Simulation summary

formula; space group; theory; energy of mixing from MgH2MoO5 and MgH2WO5 in the P-1 structure [meV/atom]
Mg2H4MoWO10; P1; DFT-PBEsol; 0.111